{"compound": "Co5Ga", "space_group": "Cmmm", "method": "DFT (PBEsol)", "remark": "without LO-TO splitting", "ω_max(Γ) [cm-1]": 274}
{"compound": "GeSi2", "space_group": "P-3m1, No. 164", "system": "biaxially strained by -1.5% in the (0001) plane", "method": "DFT (PBEsol)", "remark": "without LO-TO splitting", "ω_max(Γ) [cm-1]": 503}
{"compound": "V6GeSn", "space_group": "Pm-3", "method": "PET-OMat-S (machine-learned potential)", "remark": "without LO-TO splitting", "ω_max(Γ) [cm-1]": 259}
{"compound": "BiSc2Se", "space_group": "R-3m, No. 166", "system": "at the lattice parameters of In2BiSe", "method": "PET-MAD-S 1.6 (machine-learned potential)", "remark": "without LO-TO splitting", "ω_max(Γ) [cm-1]": 140}